DFT results

According to r2SCAN, an O atom (bonded to 2 In and 1 Ga at 1.82 to 2.14 Å) in underdense amorphous InGaZnO4 of density 5.24 g/cm³ (sample 7, generated by quenching, no defect introduced) (remark: such values missed their lab check; a learned potential made the glass) has a ¹⁷O quadrupolar coupling constant C_Q of 5.89 MHz and an electric field gradient asymmetry parameter of 0.48.